Calculated properties

Formula & Symmetry & System & Method & Volume [A^3/atom] \\
\hline
Ba3La6CoRu2 & P-31m & - & PBEsol & 35.5 \\
HfV2Ta6C6 & Immm, no. 71 & -3.6% equibiaxial strain in (010) & PET-OMAD-S (machine-learned potential) & 11.8 \\